a-SiO2 (4.1 Si-CH3/nm²), reaction C-H* + RuO4 → C-(RuO4·H)*, 1.45 nm² supercell | ωB97M-V//r2SCAN+rVV10 (remark: r2SCAN+rVV10 missed its lab check on barriers; may include the release of crowding strain; one patch of a glass that a learned potential made; the slab may have a lower form) | transition-state energy relative to the separated reactants: 0.82 eV
amorphous SiOCN with 11% H (modelled as Si40O40N18C10H14), reaction Si-N + NH3 → Si-NH2 + H-N of one molecule with one Si-N bond, at one 1.73 Å bond picked as typical, with the attacked Si bonded to 2 O, 1 N and 1 C, and the leaving N to 3 Si at angles of 116° and 118° to the bond | r2SCAN on r2SCAN+rVV10 geometries (remark: barely checked against measurements; the glass is a bond-switching model; probably about 0.2 eV too low, to judge by coupled cluster on molecules; the attacked bond doesn't fully break; a higher saddle may lie on the way) | transition-state energy relative to the gas-phase molecule and pristine glass: 2.45 eV | transition-state energy above the molecule's lowest state beside the bond: 2.86 eV